| crystal | space group | functional | calculated minimum direct energy gap [eV] |
|---|---|---|---|
| CdAlSbSe | R3m | hybrid DFT (HSE06) | 1.234 |